Computed values

Task: estimate the HSE06//r2SCAN+rVV10 result for a single H adatom on clean GaN(10-10) (remark: the same calculation in r2SCAN+rVV10 missed its lab check on barriers; the saddle lies beneath the surface).
Answer: hopping diffusion barrier in the second easiest direction 2.350 eV